## amorphous InGaZnO4 with 6.9 OH per nm², intact adsorbed TiCl4, coverage 0.86 per nm²
r2SCAN on r2SCAN+rVV10 geometries results
remark: one small patch, and a learned potential made the glass; the surface is metastable, as it has a lower form; a bond of the surface opens
adsorption-induced vacuum level shift ΔE_vac (relative to the surface without adsorbate): 0.88 eV

## the gas-phase dissociative electron attachment e⁻ + B(GeH3)Cl2 → B(GeH3)Cl + Cl⁻
r2SCAN-D4//ωB97X-D3(BJ) results
remark: not checked against measurements
0 K thermochemical limit for the reaction: 1.40 eV

## amorphous 4:1:1 indium-gallium-zinc oxide, interstitial H (charge 0; as H on metal; nearest metals Zn at 1.7 Å, In at 2.5 Å, In at 2.7 Å, Zn at 2.9 Å and In at 3.1 Å)
r2SCAN meta-GGA results
remark: not checked against measurements; a learned potential made the glass; the structure isn't a minimum in HSE06; this form is never the stable one in HSE06
rms width of the whole ESR spectrum from In, Ga and H hyperfine coupling: 21.2 mT
standard deviation of the complete electron paramagnetic resonance line shape from hyperfine coupling to all indium, gallium and hydrogen nuclei but the single largest contributor: 13.6 mT
spin PR (fraction of the ~170-atom supercell): 0.030

## CH3I(ads) → CH3(ads) + I(ads) on NiAl(110) with mixed Al/Ni termination
harmonic transition-state theory on optB88-vdW//rev-vdW-DF2 results
remark: the same calculation in rev-vdW-DF2 missed its lab check on barriers
log10 k_f(200 °C) in s⁻¹: 8.8
log10 k_f(300 °C) in s⁻¹: 9.7
log10 k_f(400 °C) in s⁻¹: 10.3
log10 of the backward rate constant in site⁻¹ s⁻¹ at 300 °C and unit coverages: 2.5
log10 of the reaction probability per incident gas molecule at 300 °C: -1.2

## one Cr atom on free-standing monolayer h-BN with a single B vacancy, at 6% biaxial tension, where it lands, in a periodic sheet of 71 atoms
r2SCAN+rVV10 results
highest occupied eigenvalue aligned to the electrostatic vacuum potential on the atom's side: -5.42 eV
energy of the lowest unoccupied state referenced to the atom-side vacuum level: -2.98 eV

## α-cristobalite SiO2(101) slab terminated by 4.9 single Si–OH groups per nm² of surface, etch step (*O)2GeF2 + H2O(g) → (*O)GeF2(OH) + *OH (H2O breaking the Ge-O back bond; once the site has reacted with 1 HF; Ge in place of the reacting Si atom), 1.63 nm² cell
r2SCAN+rVV10 results
vacuum-referenced highest occupied eigenvalue of the slab prior to the step: -8.33 eV
lowest unoccupied level of the slab relative to the vacuum level before reaction: -2.11 eV
change in the slab's outward dipole per simulation cell on going from the unreacted surface to the saddle point: -0.22 e Å

## coherently strained Re on Au(111)
DFT (PBEsol) results
remark: the same calculation in r2SCAN+rVV10 missed its lab check on wetting
formation energy per atom of monolayer 1 relative to the unstrained bulk metal (negative = wetting): 2.04 eV
incremental formation energy per atom of layer 2 vs. unstrained bulk metal: -0.76 eV
incremental formation energy per atom of layer 3 vs. unstrained bulk metal: 0.47 eV
surface energy change Δγ at 1 ML, with the film metal referenced to its bulk: 4.52 J m-2
cohesive energy per atom of the first monolayer on the substrate, including film–substrate bonding, vs. free atoms (positive = bound): 6.75 eV
energy per atom to bury the first monolayer beneath the top substrate layer: -0.71 eV

## fcc Rh(111) / 1 atomic plane of bcc Ta(110) / fcc Rh(111) junction, listed from the bottom up, matched at 11:9:11 surface cells, strained by up to 0.4%, each crystal's close-packed rows turned from the last one's by 5° then 5°, the two leads twinned
r2SCAN meta-GGA results
remark: an idealized interface
vertical distance between the facing atomic planes of Ta and the Rh above it: 2.21 angstrom
min. Ta-Rh bond distance (Ta to top Rh): 2.62 angstrom

## F⁻-induced Si–Si bond scission in the silicon model cluster SiH2(OH)–SiH2OH in water, 3 further explicit waters, etchant at 1 mol/L, an alternative to the lowest path found, associative path
ωB97M-V/C-PCM//B3LYP-D4 results
remark: this method missed its lab check
Gibbs energy of activation at 25 °C taken as the largest increase from the reactants or any preceding minimum: 56.9 kJ mol⁻¹

## the reaction Cu(iPr-amd)* → Cu* + iPr-amd* on Al-terminated θ-CuAl2(001) precovered with 21.9 Cu per nm², 1.83 nm² cell, iPr-amd: N,N'-diisopropylacetamidinate
RPBE//rev-vdW-DF2 results
remark: the saddle has no imaginary mode on a rigid slab; the surface itself rearranges; counts from the reactant's rearranged layer; the layer is metastable
E_TS relative to the gas-phase reactant: -2.20 eV
ΔΔE_TS (covered − clean, each vs. gas phase): -0.10 eV

## formation of MoO(SiH2ClO)Br2Cl from MoO2Br2 and SiH2Cl2 via gas-phase addition
PW6B95-D3(BJ)//ωB97X-D3(BJ) results
remark: not checked against measurements
activation enthalpy ΔH‡ at 298 K for the singlet pathway from isolated reactants: 63.2 kJ mol⁻¹

## gas-phase reaction Ba(Me-amd)2 + H2O → Ba(OH)(Me-amd) + HMe-amd, Me-amd: N,N'-dimethylacetamidinato
transition-state theory on r2SCAN-D4//PBE0-D3(BJ) results
remark: not checked against measurements; the saddle lies below the separated products; the reactants first form a complex; the barrier from the reactants' complex may be much higher; at the collision or kT/h limit
log10(k_obs/s⁻¹) under pseudo-first-order conditions, 100 Pa co-reactant, 200 °C: 7.0